DFT results

We ran ωB97M-V/SMD//B3LYP-D4 on Cd-Se bond oxidation in an aqueous medium with Br2 as the oxidizing agent (CdSe represented by a Cd(OH)(H2O)2-SeH cluster) (stepwise oxidation mechanism, 3 additional explicit waters, etchant concentration 1 mol/L) (remark: this method missed its lab check; a structure keeps a stray imaginary mode; includes the metal's uptake of water; the metal may hold too few waters) and found that its electronic energy of the first intermediate relative to the separated reactants (with the bond whole and no new group other than water on the metal) is -128.6 kJ/mol.